r2SCAN+D3(BJ) run on MgHgZn₂S₄ [#121], Sb replacing S (Sb_S), 1 of 16 replaced (remark: doubtful) finished: net spin moment of the cell = 0.333 μB, largest spin moment on one atom = 0.090 μB
AM05 run on Ag₂SiS₃ [#14], Pt replacing Ag (Pt_Ag) (4-fold site), doped with 6.25% platinum finished: net spin moment of the cell = 1 μB, largest spin moment on one atom = 0.398 μB
PBEsol+D3(BJ) run on ZnAl₂SnO₆ [#146], neutral vacancy on the Al sublattice (V_Al) (site 1 of 2), 40 atoms per supercell finished: net spin moment of the cell = 2.998 μB, largest spin moment on one atom = 0.268 μB
DFT (r2SCAN) run on Ti₂VPd₉ [#123], neutral vacancy on the Pd sublattice (v_Pd) (site 4 of 4), 48 atoms per supercell (remark: doubtful: the k-mesh, or the interpolation on it, may be too coarse) finished: net spin moment of the cell = 7.273 μB, largest spin moment on one atom = 1.978 μB
DFT (r2SCAN) run on NaLaC2O6 [Pmc21], B substituting for C (site 1 of 2), 1 in 8 (remark: doubtful) finished: net spin moment of the cell = 1 μB
DFT-PBEsol run on Rb₂ScAgF₆ [#148], neutral Sc on the Ag site (Sc_Ag), 40 atoms per supercell (remark: doubtful: the moment doesn't fit the electron count, so bands are partly filled on this k-mesh) finished: net spin moment of the cell = 0.594 μB, largest spin moment on one atom = 0.457 μB
r2SCAN+rVV10 run on caesium tetrachloroferrate(III) (CsFeCl₄) [#62], neutral vacancy on the Fe sublattice (V_Fe), 24 atoms per supercell finished: net spin moment of the cell = 16 μB, largest spin moment on one atom = 3.884 μB
DFT (r2SCAN) run on Ba2TiO4 [P21/c], Lu substituting for Ti, 1 in 4 finished: net spin moment of the cell = 1 μB, largest spin moment on one atom = 0.542 μB
hybrid DFT (HSE06) run on Sn₂As₂Te₅ [#164], Cl replacing Te (Cl_Te) (next to 3 As and 3 Sn), 1 of 20 replaced (remark: doubtful) finished: net spin moment of the cell = 0.500 μB, largest spin moment on one atom = 0.028 μB
vdW-DF-cx run on cotunnite HfO2 [Pnma], Sr substituting for Hf, 1 in 16 finished: net spin moment of the cell = 2 μB, largest spin moment on one atom = 0.402 μB
vdW-DF2 run on SrSiO3 [Pm-3m], Nb substituting for Si, 1 in 8 finished: net spin moment of the cell = 0.998 μB, largest spin moment on one atom = 0.726 μB
r2SCAN+D3(BJ) run on K2Hg2SO3Cl4 [P21/m], neutral S-on-Hg antisite (next to 2 Cl), 24-atom cell finished: net spin moment of the cell = 2 μB, largest spin moment on one atom = 0.879 μB